DFT results

We ran PBEsol on Au₂Ag₆Bi in Immm and found that its softest optical mode frequency at q = 0 (negative if unstable) is 41.43 1/cm. We ran HSE06 on HfCr₆P₄ in P-6m2 and found that its softest optical mode frequency at q = 0 (negative if unstable) is -59.96 1/cm. When Sc2S2Te in P-3m1 is calculated with CAM-B3LYP, the theoretical smallest valence-to-conduction band gap at the same k-point is 4.698 eV. We ran r2SCAN on Zn₄S₂SeTe in P3m1 (-1% uniaxial strain along [0001]) and found that its atomic volume is 22 Å³/atom. When Fe₇Pd in I4/mmm is calculated with N12, the total magnetic moment per atom is 2.3 Bohr magnetons per atom. When ordered Ba₀.₅Sr₀.₅O₂ in C2/m (at 16 GPa) is calculated with r2SCAN, the theoretical band-gap energy is 3.0 eV. We ran r2SCAN on Mn2Fe9Co in P-6m2 (remark: doubtful) and found that its average DOS within approximately ±0.4 eV of the Fermi level is 1.249 states/eV per atom. We ran MACE-MPA-0 (machine-learned potential) on KRuF2Cl2 in P4/mmm and found that its softest optical mode frequency at q = 0 (negative if unstable) is 30.55 1/cm.